DFT results

We ran PET-OMAD-S (machine-learned potential) on AgZn<sub>2</sub>Al (Pmmn) and found that its K<sub>0</sub> is 86 GPa.
We ran PBEsol on Hf3RhCu2 (P4/mmm) and found that its K<sub>0</sub> is 156 GPa.